Compound & Symmetry & Case & Functional & Result \\
\hline
TiVGaC & P$\bar{3}$m1 & - & r2SCAN & shear modulus 129 GPa; Young's modulus 308.5 GPa \\
NiAs-type niobium monosulfide & - & - & r2SCAN & density 6.65 g/cm³; energy above competing phases 79 meV/atom; cohesive energy 5.77 eV/atom; states at Fermi level 0.68 per eV per atom \\
Cd$_{8}$Te$_{7}$S & F$\bar{4}$3m & - & HSE06 & computed band gap with spin-orbit coupling 1.02 eV \\
BaMgO$_{2}$ & P3$_{1}$21 & - & AFQMC on cohesion (against r2SCAN) & correction by AFQMC to the cohesive energy -0.09 eV per atom \\
AlPSe$_{2}$S$_{2}$ & P222 & (012)-oriented surface & r2SCAN & surface energy 0.2 J/m2 \\
TaNiPt2 & I4/mmm & double counting: fixed, bands: r2scan, kelvin: 600 & r2SCAN+DMFT at 600 K with a fixed double counting & magnetic ions' share of the states at the poorer edge of the gap by DMFT, taken as 0 if there is no gap or a wide band sets it 0.00 % \\
LiSnS$_{2}$ & R$\bar{3}$m & - & r2SCAN+rVV10 & bulk modulus 54 GPa \\
Ga$_{2}$GeTe & I$\bar{4}$2d & - & G₀W₀@HSE06 with spin-orbit coupling & inversion energy by G0W0 (negative if inverted) 1.21 eV; margin of the class by G0W0 1.21 eV \\